{"formula": "single Li adatom on suspended graphene with one C vacancy, biaxially stretched by 2%", "xc": "r2SCAN+rVV10", "remark": "this method missed its lab check", "maximum binding energy over all sites, relative to the free atom (positive = bound) [eV]": 3.05, "transition-state energy relative to the isolated atom, for passage through the sheet [eV]": -0.66, "E_f at the lowest-energy site (μ_Li = bulk Li) [eV]": -1.43, "ETS for penetration vs. bulk Li [eV]": 0.96}
{"formula": "one Zn atom adsorbed on free-standing monolayer graphene with a pentagon-heptagon grain boundary of tilt angle 21.8°", "xc": "HSE06+rVV10 on r2SCAN+rVV10 geometries", "remark": "the same calculation in r2SCAN+rVV10 missed its lab check", "maximum binding energy over all sites, relative to the free atom (positive = bound) [eV]": 0.15, "transition-state energy relative to the isolated atom, for passage through the sheet [eV]": 7.65, "energy at the most stable site relative to an adatom on the pristine sheet [eV]": 0.00, "ΔETS for passing through the sheet (ref. adatom on pristine sheet) [eV]": 7.80}
{"formula": "one Pt atom on a freestanding ML h-BN membrane with a double-vacancy (DV) defect", "xc": "RPBE on r2SCAN+rVV10 geometries", "remark": "the same calculation in r2SCAN+rVV10 missed its lab check", "maximum binding energy over all sites, relative to the free atom (positive = bound) [eV]": 7.15, "transition-state energy relative to the isolated atom, for passage through the sheet [eV]": -6.81, "energy at the most stable site relative to an adatom on the pristine sheet [eV]": -6.12, "ΔETS for passing through the sheet (ref. adatom on pristine sheet) [eV]": -5.78}
{"formula": "one Sn adatom on unsupported graphene with a tri-vacancy", "xc": "rev-vdW-DF2 on r2SCAN+rVV10 geometries", "remark": "the same calculation in r2SCAN+rVV10 missed its lab check", "maximum binding energy over all sites, relative to the free atom (positive = bound) [eV]": 4.45, "transition-state energy relative to the isolated atom, for passage through the sheet [eV]": -3.45, "energy at the most stable site relative to an adatom on the pristine sheet [eV]": -3.98, "ΔETS for passing through the sheet (ref. adatom on pristine sheet) [eV]": -2.98}
{"formula": "single Pt atom on free-standing ML 1H-WSe2 with a pair of nearest-neighbour vacant Se columns", "xc": "r2SCAN+rVV10", "remark": "this method missed its lab check", "maximum binding energy over all sites, relative to the free atom (positive = bound) [eV]": 5.78, "transition-state energy relative to the isolated atom, for passage through the sheet [eV]": -5.12, "E_f at the lowest-energy site (μ_Pt = bulk Pt) [eV]": 0.33, "ETS for penetration vs. bulk Pt [eV]": 0.99, "energy at the most stable site relative to an adatom on the pristine sheet [eV]": -3.09, "ΔETS for passing through the sheet (ref. adatom on pristine sheet) [eV]": -2.43}
{"formula": "one Ti atom on a freestanding ML h-BN membrane with a single B-site vacancy (V_B)", "xc": "rev-vdW-DF2 on r2SCAN+rVV10 geometries", "remark": "the same calculation in r2SCAN+rVV10 missed its lab check", "maximum binding energy over all sites, relative to the free atom (positive = bound) [eV]": 11.81, "transition-state energy relative to the isolated atom, for passage through the sheet [eV]": -10.58, "energy at the most stable site relative to an adatom on the pristine sheet [eV]": -10.90, "ΔETS for passing through the sheet (ref. adatom on pristine sheet) [eV]": -9.67}
{"formula": "Nb/1H-MoSe2 free-standing monolayer with one Se2 double vacancy, both Se atoms of a column removed (one Nb atom)", "xc": "RPBE on r2SCAN+rVV10 geometries", "remark": "the same calculation in r2SCAN+rVV10 missed its lab check", "maximum binding energy over all sites, relative to the free atom (positive = bound) [eV]": 4.90, "transition-state energy relative to the isolated atom, for passage through the sheet [eV]": -2.56, "energy at the most stable site relative to an adatom on the pristine sheet [eV]": -3.20, "ΔETS for passing through the sheet (ref. adatom on pristine sheet) [eV]": -0.86}
{"formula": "one Ag atom on suspended single-layer 1T-HfS2 with a closest-spaced pair of V_S, one per face", "xc": "RPBE on r2SCAN+rVV10 geometries", "remark": "the same calculation in r2SCAN+rVV10 missed its lab check", "maximum binding energy over all sites, relative to the free atom (positive = bound) [eV]": 2.14, "transition-state energy relative to the isolated atom, for passage through the sheet [eV]": -0.31, "energy at the most stable site relative to an adatom on the pristine sheet [eV]": -1.45, "ΔETS for passing through the sheet (ref. adatom on pristine sheet) [eV]": 0.38}
{"formula": "one Ir atom on a free-standing trigonal-prismatic (1H) MoSe2 monolayer missing one Se atom from its upper face", "xc": "RPBE on r2SCAN+rVV10 geometries", "remark": "the same calculation in r2SCAN+rVV10 missed its lab check", "maximum binding energy over all sites, relative to the free atom (positive = bound) [eV]": 4.68, "transition-state energy relative to the isolated atom, for passage through the sheet [eV]": -1.69, "energy at the most stable site relative to an adatom on the pristine sheet [eV]": -2.49, "ΔETS for passing through the sheet (ref. adatom on pristine sheet) [eV]": 0.50}
{"formula": "one Re atom on substrate-free monolayer 1H-MoS2 with a Mo-centred vacancy complex that includes all six S neighbours, three from each face", "xc": "HSE06+rVV10 on r2SCAN+rVV10 geometries", "remark": "the same calculation in r2SCAN+rVV10 missed its lab check; includes a lasting relaxation of the sheet; the empty opening is metastable; a second code binds it more weakly; a lower state that displaces an atom of the sheet isn't counted", "maximum binding energy over all sites, relative to the free atom (positive = bound) [eV]": 7.29}
{"formula": "one Au atom on free-standing monolayer 1H-WS2 with O in place of one S of the upper face", "xc": "RPBE on r2SCAN+rVV10 geometries", "remark": "the same calculation in r2SCAN+rVV10 missed its lab check", "maximum binding energy over all sites, relative to the free atom (positive = bound) [eV]": 0.25, "transition-state energy relative to the isolated atom, for passage through the sheet [eV]": 7.42, "energy at the most stable site relative to an adatom on the pristine sheet [eV]": 0.01, "ΔETS for passing through the sheet (ref. adatom on pristine sheet) [eV]": 7.68}
{"formula": "single potassium adatom on suspended monolayer HfS2 (1T polytype) without defects", "xc": "rev-vdW-DF2 on r2SCAN+rVV10 geometries", "remark": "the same calculation in r2SCAN+rVV10 missed its lab check", "maximum binding energy over all sites, relative to the free atom (positive = bound) [eV]": 2.65}
{"formula": "copper", "sg": "Fm-3m", "case": "Zn-C pair (Zn on Cu's site and interstitial C), 2.03 Å pair in a 108-site cell, 4 host atoms common to both first shells, C–Cu coordination number 5", "xc": "PBEsol on rescaled r2SCAN geometries", "remark": "not checked against measurements", "binding energy (positive for attraction) [eV]": -0.270}
{"formula": "one Sb adatom on unsupported graphene with a divacancy whose 4 edge carbons are replaced in alternation by N and O", "xc": "HSE06+rVV10 on r2SCAN+rVV10 geometries", "remark": "the same calculation in r2SCAN+rVV10 missed its lab check", "maximum binding energy over all sites, relative to the free atom (positive = bound) [eV]": 0.98, "transition-state energy relative to the isolated atom, for passage through the sheet [eV]": 1.49, "energy at the most stable site relative to an adatom on the pristine sheet [eV]": -0.79, "ΔETS for passing through the sheet (ref. adatom on pristine sheet) [eV]": 1.68}
{"formula": "aluminium", "sg": "Fm-3m", "case": "Ti-O pair (Ti on Al's site and interstitial O), 108-atom host supercell", "xc": "RPBE on rescaled r2SCAN geometries", "remark": "not checked against measurements; takes r2SCAN's k-mesh correction, which is too large for this functional; the interaction reaches far, so further shells and periodic images may matter", "E_bind for the most energetically favourable geometry found (positive if bound) [eV]": 0.100}
{"formula": "one Rh atom on free-standing monolayer h-BN with a four-atom hole (one B and its three neighbours)", "xc": "HSE06+rVV10 on r2SCAN+rVV10 geometries", "remark": "the same calculation in r2SCAN+rVV10 missed its lab check", "maximum binding energy over all sites, relative to the free atom (positive = bound) [eV]": 4.39, "energy at the most stable site relative to an adatom on the pristine sheet [eV]": -3.44}